## Co2PdB [Cmcm]
GAM results
magnetic moment: 0.73 Bohr magnetons per atom